| Crystal | Symmetry | Theory | Theoretical band gap Eg [eV] |
|---|---|---|---|
| NaTlCaS2 | C2/m | GW (G0W0@HSE06) | 3.2 |